Task: estimate the B1WC result for PtTeSeS₃ [P1̄] (remark: doubtful: it includes the strain energy of another functional's geometry).
Answer: ΔE_mix vs. C2/m PtTeSe₄ and C2/m PtTeS₄ -1.001 meV per atom